Simulation summary

| compound | system | theory | average Bader charge of Eu [e] | average Bader charge of Zr [e] | average Bader charge of O [e] |
|---|---|---|---|---|---|
| antipolar Pbca phase of ZrO2 with Eu substituted on 12.5% of the cation sites and 3.12% of the O sites vacant for charge compensation | 0 GPa, Zr28Eu4O62 quasirandom supercell, single configuration | r2SCAN+rVV10 | 2.22 | 2.68 | -1.35 |